DFT results

Formula & Functional & Remark & Distance to the nearest Rh atom (at its lowest site) [Å] & Height above the clean surface's outermost atom (at its lowest site) [Å] & Bader charge (at its lowest site) [e] & Magnitude of its Hirshfeld spin moment (at its lowest site) [μB] & Energy in the hcp hollow less that in the fcc hollow [eV] \\
\hline
a single W adatom on two layers of pseudomorphic Rh on Ru(0001) & PBEsol & the added element's arrangement is assumed & 2.28 & 1.60 & 0.76 & 0.00 & -0.234 \\